DFT results

According to rev-vdW-DF2//r2SCAN+rVV10, the reaction H(surface) + 1/2 F2(g) → F(surface) + 1/2 H2(g) on mixed H/F-terminated Ge(100)-(2×1), made from the one-H-per-dimer-atom surface by replacing 6.3 H per nm² with F (periodic surface cell, 1.28 nm² in area) (remark: r2SCAN+rVV10 missed its lab check on metals) has a mean reaction energy (from zero up to this coverage) of -2.99 eV.